Simulation summary

| Compound | Symmetry | Case | Method | Result |
|---|---|---|---|---|
| LuZr2Si2 | P4/mbm | - | r2SCAN | net magnetization 0.11 Bohr magnetons per atom |
| Ca$_{3}$SnTe$_{4}$ | R$\bar{3}$m | - | r2SCAN | net magnetization 0.00 Bohr magnetons per atom |
| NaCrF$_{6}$ | R$\bar{3}$ | - | r2SCAN | theoretical band-gap energy 0.55 eV |
| LaAl(BO3)2 | R-3 | gap: HSE06, wavelength: 589, thickness: 500 | r2SCAN | theoretical E$_{P}$ at the smallest direct gap 0.01 eV |
| ordered Cs$_{0.5}$Na$_{0.5}$Sn | I4$_{1}$/acd | - | HSE06 | theoretical minimum vertical gap between the valence and conduction bands 1.38 eV |
| LaNiGa$_{3}$ | I4mm | - | r2SCAN | ΔE$_{f}$ -0.67 eV atom⁻¹ |
| CsFeCl4 | P21/c | - | r²SCAN+U+rVV10 | net magnetization 0.00 Bohr magnetons per atom |
| RbNaFeO(PO$_{4}$) | P2$_{1}$/m | - | r2SCAN | ΔE$_{f}$ -2.20 eV atom⁻¹ |
| Li3Nb3Se2S4 | P-62m | - | HSEsol | theoretical minimum vertical gap between the valence and conduction bands 1.76 eV; density 4.92 g/cm^3; decomposition energy (negative if stable) 91 meV per atom |
| Ni$_{6}$Ge$_{2}$B | P$\bar{6}$2m | - | r2SCAN | shear modulus μ 75.1 GPa; elastic modulus 201 GPa |
| NaLa$_{3}$ZnO$_{6}$ | R$\bar{3}$c | - | r²SCANh | volume 13.6 Å³/atom |
| Mg(SO$_{3}$F)$_{2}$·2H$_{2}$O | P2$_{1}$/c | - | r²SCAN+rVV10 | theoretical minimum vertical gap between the valence and conduction bands 6.44 eV |